* ZnSeF [C2]: r2SCAN rms atomic displacement of zinc per Cartesian direction at 298 K 0.142 angstrom, rms atomic displacement of selenium per Cartesian direction at 298 K 0.137 angstrom, rms atomic displacement of fluorine per Cartesian direction at 298 K 0.177 angstrom
* Ir$_{4}$Rh$_{2}$Co$_{3}$ [C2/m]: r2SCAN+SOC orbital contribution to the Rh magnetic moment with spins oriented along [1 0 0.53] 0.024 Bohr magnetons, Rh orbital magnetic moment (spin quantization axis along b) 0.027 Bohr magnetons
* amorphous Si78La16B6 oxynitride with 44% N: r2SCAN+U with HSE06's shift (remark: a learned potential made the glass) calculated Tauc gap 4.773 eV, refractive index (633 nm) 1.827
* Ca$_{4}$GeSi [R$\bar{3}$m], positive charge carriers (holes): HSE06+SOC thermopower S with 1e+18 carriers/cm³ at 900 K -354 μV/K, thermopower S with 1e+19 carriers/cm³ at 900 K 501 μV/K, thermopower S with 1e+20 carriers/cm³ at 900 K 524 μV/K, thermopower S with 1e+21 carriers/cm³ at 900 K 328 μV/K
* triclinic PuSnBr5 [#2]: r2SCAN+rVV10 Br 4p electron count per atom (filled states) 5.3, centre of gravity of the occupied Br 4p states with respect to the top of the valence band -2.52 eV
* ZnS2O6F2 [P-3], at 300 K: r2SCAN+rVV10 a-axis lattice thermal conductivity of a single 100 nm grain 2.1 W/mK, lattice thermal conductivity along the b axis within a single 100 nm grain 2.1 W/mK, lattice thermal conductivity along the c axis within a single 100 nm grain 0.72 W/mK
* AgCuInGaTe4 [I-4]: GW (G₀W₀@r2SCAN) calculated lowest direct bandgap 1.14 eV, calculated E$_{g}$^SOC 0.97 eV, calculated lowest direct bandgap including spin-orbit interaction 0.97 eV
* MgGa$_{2}$O$_{4}$ (001) covered by Sn (100): r2SCAN+rVV10 with HSE06 band edges Schottky barrier to the conduction band 1.80 eV
* junction between InAlN (In fraction 0.3125) and AlGaN (Al fraction 0.25) on a (0001) ZnO substrate: HSE06+SOC (remark: the electron barrier from the first layer into the second missed its lab check) calculated bandgap of In$_{0.3125}$Al$_{0.6875}$N 3.193 eV
* CuPtPdLa$_{2}$ [P2$_{1}$/m]: r2SCAN electric field gradient V$_{zz}$ at Pt -30.5 ×10²¹ V/m², asymmetry parameter of the electric field gradient at Pt 0.43
* Ruddlesden-Popper Zn$_{2}$K$_{3}$F$_{7}$, K self-interstitial ($\mathrm{K_{i}}$), defect formation energy minimized over growth conditions: r2SCAN with HSE06 band edges formation energy with the Fermi level at midgap 0.92 eV
* TaCr2 [P63/mmc]: r2SCAN CIELAB a* -1
* MgSiAs$_{2}$ (001)/InGaP$_{2}$ (001) [zincblende (100)] interface, coincidence cell 3: r2SCAN+rVV10 with HSE06 band edges (remark: not checked against measurements) valence band offset of MgSiAs$_{2}$ with respect to InGaP$_{2}$ 0.06 eV, conduction band offset of MgSiAs$_{2}$ with respect to InGaP$_{2}$ 0.03 eV
* NH$_{4}$CoCl$_{3}$ [P1]: r2SCAN+U+rVV10 E above hull 1 meV/atom, density 2.46 g/cm³
* Nb$_{4}$Sr$_{5}$O$_{15}$ [P$\bar{3}$c1], positive charge carriers (holes): r2SCAN+SOC (remark: The holes are so heavy that they may hop rather than move in bands, which the calculation assumes) thermopower S with 1e+18 carriers/cm³ at 900 K 847 μV/K, thermopower S with 1e+19 carriers/cm³ at 900 K 649 μV/K, thermopower S with 1e+20 carriers/cm³ at 900 K 450 μV/K, thermopower S with 1e+21 carriers/cm³ at 900 K 251 μV/K
* VCaOS$_{2}$ [C2/m]: r2SCAN volume magnetization μ$_{0M}$ 0.075 T, spin polarisation at the Fermi level 73 %
* AgMg2AlSe4 [I-42m], Cr on Mg's site: DD-RSH-CAM ε(1+/0) − E$_{v}$ 0.40 eV, E$_{c}$ − ε(0/1−) 0.45 eV
* Ru$_{6}$MnV$_{5}$ [Cmmm]: r2SCAN+SOC Mn orbital magnetic moment (spin quantization axis along a) 0.019 Bohr magnetons, Mn orbital magnetic moment (spin quantization axis along b) 0.018 Bohr magnetons
* SmCo3B2 [P6/mmm]: r2SCAN (remark: The state that began with all its spins parallel has moments of quite other sizes, and lies 20 meV per spin above this order in r2SCAN, which is far less than in the model. So its spins don't follow the model, and none of these values can be relied on) θ$_{CW}$ without 4f moments -18 K
* BaCoRhAs2 [I-4m2]: r2SCAN+SOC magnetic anisotropy energy density 0.13 MJ/m³, magnetocrystalline anisotropy energy 0.083 meV per magnetic atom
* PdSe$_{2}$ (001)/Xe (110) interface: r2SCAN+rVV10 with HSE06 band edges conduction band offset of PdSe$_{2}$ with respect to Xe -3.43 eV
* RhPdPt2 [P4/mmm]: r2SCAN+SOC magnetocrystalline anisotropy energy 2.6 meV per magnetic atom, magnetocrystalline anisotropy field μ₀H_A 39 T, magnetic hardness parameter κ 6.56, upper limit of the energy product 41 kJ/m³
* NbInSr$_{2}$O$_{6}$ [P2$_{1}$/c], W incorporated on the Nb sublattice ($\mathrm{W_{Nb}}$), defect formation energy minimized over growth conditions: r2SCAN with HSE06 band edges formation energy with the Fermi level at midgap -0.69 eV
* RhFeSe$_{4}$ [P2$_{1}$/c]: r2SCAN+SOC magnetic anisotropy energy density 0.55 MJ/m³, magnetocrystalline anisotropy energy 0.38 meV per magnetic atom